Simulation summary

We ran DFT-r2SCAN on AlZnMg (space group Imma, #74) and found that its Zn 3d projected DOS at the Fermi level (states/eV per Zn atom) is 0.013 and its Al 3p projected DOS at the Fermi level (states/eV per Al atom) is 0.34.